Computed values

Calculations on a substitutional tungsten atom in cubic diamond (C) (charge state +1, 1 unpaired electron) with hybrid DFT (HSE06) (remark: rough, as its electronic state depends on the k-points; the force constants are rough) yield a spring constant along the W–C axis for each of the 4 nearest C atoms of 38.4 eV/Å².
Calculations on adsorbed SiCl2F on Si-terminated Mo5Si3(110) with r2SCAN+rVV10//rev-vdW-DF2 (remark: the same calculation in rev-vdW-DF2 missed its lab check) yield a ΔEf [HF(g)/SiH4(g)/HCl(g)/H2(g) reference] of -4.06 eV.